NiAl<sub>3</sub> (Pnma), nickel antisite on the aluminum site, 8-fold site with point symmetry 1
functional: RPBE + dilute-defect thermodynamics
remark: not checked against measurements
apparent activation energy of defect formation at 300 °C in the perfectly stoichiometric compound: 0.97 eV
apparent defect formation energy at 300 °C, 0.2 at.% excess Al: 2.27 eV
apparent defect formation energy at 300 °C, 0.2 at.% excess Ni: 0.00 eV

CoSi<sub>2</sub> (cobalt disilicide) (Fm-3m), silicon antisite on the cobalt site
functional: r²SCAN + dilute-defect thermodynamics
remark: not checked against measurements
apparent activation energy of defect formation at 300 °C in the perfectly stoichiometric compound: 0.57 eV
apparent defect formation energy at 300 °C, 0.2 at.% excess Co: 1.51 eV
apparent defect formation energy at 300 °C, 0.2 at.% excess Si: 0.00 eV

Al<sub>3</sub>Ta (tantalum trialuminide) (I4/mmm), aluminum antisite on the tantalum site, Strukturbericht D0_22
functional: PBEsol + dilute-defect thermodynamics
remark: not checked against measurements
apparent activation energy of defect formation at 300 °C in the perfectly stoichiometric compound: 2.23 eV
apparent defect formation energy at 300 °C, 0.2 at.% excess Al: 0.51 eV
apparent defect formation energy at 300 °C, 0.2 at.% excess Ta: 3.52 eV

TaSi<sub>2</sub> (tantalum disilicide) (P6<sub>2</sub>22), silicon antisite on the tantalum site
functional: RPBE + dilute-defect thermodynamics
remark: not checked against measurements
apparent activation energy of defect formation at 300 °C in the perfectly stoichiometric compound: 3.06 eV
apparent defect formation energy at 300 °C, 0.2 at.% excess Si: 0.40 eV
apparent defect formation energy at 300 °C, 0.2 at.% excess Ta: 6.14 eV